Calculated properties

1. ZrTiSn (P-62m): r²SCAN average volume per atom 20.9 Å^3/atom
2. Pt<sub>5</sub>Rh<sub>4</sub>, (110)-oriented film, roughly 12 Å in thickness, a {100} face of the cubic parent, outermost platinum substituted with palladium: LDA workfunction 5.33 eV
3. (11-20)-oriented CHfSbZr surface (P-3m1), 6.8 Å thin film: GGA-PBEsol workfunction 3.86 eV
4. WMo2Ge3Si3 (Cm), neutral Ge vacancy (next to 3 Mo, 5 Si and 2 W), 27-atom cell, from the pure elements: MS1 (remark: doubtful: it includes the strain energy of another functional's geometry) formation energy E<sub>f</sub> 2.78 eV
5. Pd<sub>4</sub>Rh (R-3m), neutral Pd-site vacancy (next to 12 Pd), supercell size: 35 atoms, chemical potential limit: Pd-rich: SevenNet-0 (machine-learned potential) formation energy E<sub>f</sub> 0.87 eV
6. Ca<sub>2</sub>HfO<sub>4</sub> (Pbam): SOGGA11 average volume per atom 13.7 Å^3/atom
7. (11-20)-oriented AgCu<sub>2</sub>Ni surface (R3m), 5.3 Å thin film: HISS computed bandgap 0.00 eV
8. Hf2Zr3Rh3 (Immm): GGA-PBEsol bulk modulus K 155 GPa
9. AlBCu<sub>2</sub>S<sub>4</sub> (C2): HSE energy at which optical absorption first reaches 10 per micrometre 4.165 eV, optical reflectivity at a wavelength of 589 nm 18.45 %, real part of the complex refractive index at 589 nm 2.506, optical constant k at λ = 589 nm 0.000, real part of the complex refractive index at 193 nm 2.510, optical constant k at λ = 193 nm 1.344
10. (001)-oriented Hf<sub>2</sub>IrPd surface (C2/m), 19.9 Å thin film: BEEF-vdW workfunction 4.53 eV
11. MnScSi (P4/nmm): PBEsol+DMFT maximum long-time d-shell magnetic moment in the paramagnetic phase 1.852 μ_B, maximum instantaneous local moment of a d shell 2.557 μ_B
12. (001)-oriented CuHf<sub>2</sub>Si<sub>4</sub> surface (Cmcm), 7.3 Å thin film: HISS D(E) averaged from about 0.2 eV below to about 0.2 eV above E<sub>F</sub> 0.319 states/eV per atom
13. (001)-oriented AlBTa surface (Cmcm), 7.7 Å thin film: r²SCAN+SOC (remark: doubtful: it includes the strain energy of another functional's geometry) specific surface energy 2.58 J m-2
14. Mg<sub>2</sub>O<sub>6</sub>SnZr (R3), neutral Mg-site vacancy (site 1 of 2), supercell of 40 atoms: GGA-PBEsol total spin moment m<sub>s</sub> of the cell 2 μ_B, highest spin magnetic moment among all atomic sites 0.217 μ_B
15. AlBa<sub>2</sub>OSr (P4/mmm): r²SCAN+rVV10 average volume per atom 30.6 Å^3/atom
16. Al<sub>2</sub>Ir<sub>5</sub>Ru<sub>3</sub>Ta<sub>6</sub> (I4mm): PET-OMat-S (machine-learned potential) (remark: doubtful: the cell and its end members may not have kept one structure) mixing energy relative to Ta<sub>3</sub>Ru<sub>4</sub>Al and Ta<sub>3</sub>Ir<sub>4</sub>Al in the P4/mmm structure 23.11 meV/atom
17. S<sub>3</sub>Se<sub>3</sub>Sn<sub>4</sub>Te<sub>2</sub> (Pm), neutral antisite Sn on the Te sublattice (site 2 of 2), 24-atom host supercell, chemical potentials taken from the elemental phases: r²SCAN+D3(BJ) (remark: doubtful: a reported test of magnetic order or of stability may not show what is said of it) formation energy E<sub>f</sub> 0.47 eV
18. (110)-oriented Ba<sub>2</sub>Cd surface (I4/mmm), 17.8 Å thin film: r²SCAN+SOC D(E) averaged from about 0.2 eV below to about 0.2 eV above E<sub>F</sub> 1.041 states/eV per atom
19. (10-10)-oriented F<sub>6</sub>Tl<sub>2</sub>Zr surface (P-3m1), 15.8 Å thin film: vdW-DF3-opt2 computed minimum direct band gap 5.230 eV
20. (100)-oriented Al<sub>2</sub>InSb<sub>3</sub> surface (C2), 6.7 Å thin film: GGA-PBEsol specific surface energy 0.57 J m-2
21. CoZn<sub>4</sub>Zr (Pmma), neutral antisite Zn on the Co sublattice, supercell of 24 atoms: r²SCAN+rVV10 D(E) averaged from about 0.4 eV below to about 0.4 eV above E<sub>F</sub> 0.443 states/eV per atom
22. X1-lanthanum monosilicate, Fe-on-Si substitution, 1 out of 4: HSE lattice parameter a 9.319 angstrom, unit cell dimension b 7.703 angstrom, cell length c 6.979 angstrom, average of the 4 shortest interatomic distances from the doping site 1.763 angstrom, relative change in mean atomic volume 0.996 %
23. (10-10)-oriented PRhTi surface (P-62m), 21.5 Å thin film: HSE computed bandgap 0.00 eV
24. CuAu-ordered copper indium disulfide (P-4m2), Au-on-In substitution, 1 out of 8: BLYP (remark: doubtful) total spin moment m<sub>s</sub> of the cell 0.488 μ_B, highest spin magnetic moment among all atomic sites 0.058 μ_B